- rhombohedral PdAu$_2$Sn$_3$ in No. 167: SevenNet-l3i5 (machine-learned potential) bulk modulus B 76 GPa
- orthorhombic CdIrAl$_2$ in No. 63: PET-MAD-S 1.6 (machine-learned potential) bulk modulus B 103 GPa